When SnSiC2 [P-4m2] is calculated with DFT (PBE), the cell volume per atom is 13 Å3/atom.